DFT results

Task: estimate the r2SCAN+rVV10 result for the ZrSiSe/monolayer phosphorene contact.
Answer: unrelaxed work of separation 0.304 J/m², spacing 3.407 Å, work function of the contact 4.896 eV and change of vacuum level on adding the sheet -0.006 eV

Task: estimate the r2SCAN+rVV10 result for Fm-3m YN(100) on Fm-3m Ba2MgWO6(100).
Answer: work of separation 1.60 J/m², shortest distance across 2.01 Å and interface dipole -1.36 eV

Q: What does r2SCAN give for ScAs on AlSb(110)?
A: The interface energy is 1.14 J/m².

Q: What does r2SCAN+rVV10 give for Ta2C(0001) deposited on GaTe(20-1)?
A: The shortest distance across is 2.65 Å and the interface dipole is 0.57 eV.